DFT (PBE) run on InGa₂AlO₆ in R3 (remark: doubtful) finished: directional harmonic mean hole mass ⟨1/m_h*⟩⁻¹ = 1.671 m₀
DFT (r2SCAN) run on BaSrPb₂O₆ in P4/mmm finished: formation energy = -1.89 eV/atom